DFT results

HSE06 gives defect chalcopyrite CdAl₂Te₄ a calculated band gap of 2.58 eV. HSE06 predicts that LiGd₂SiB₃O₁₀ (No. 7) has a calculated band gap of 6.91 eV. HSE06 predicts that the bismuth scandium oxide BiScO₃ (No. 62) has a calculated band gap of 3.24 eV. r2SCAN predicts that CsMg2(BF4)5 (R3m) has a calculated band gap of 6.34 eV. HSEsol gives Cu₂ZnSnTeSe₃ (No. 8) a calculated band gap of 0.57 eV. HSE06 predicts that Cd3BeO4 (Pnma) has a calculated band gap of 1.83 eV. HSE06 gives Si₃O₃N₂ (No. 46) a calculated band gap of 6.55 eV. r2SCAN gives the sodium tin tungsten oxide Na₂Sn₂W₃O₁₂ (No. 199) a calculated band gap of 3.46 eV. HSE06 gives the copper indium molybdenum oxide CuInMo₂O₈ (No. 12) a calculated band gap of 3.64 eV. HSE06 predicts that TiB₂O₅ (No. 14) has a calculated band gap of 3.82 eV. r2SCAN predicts that Y6Pt7Cu (R-3) has a calculated band gap of 0.00 eV. r2SCANh predicts that La16ZnPdIn14O48 (P-1) has a calculated band gap of 2.96 eV.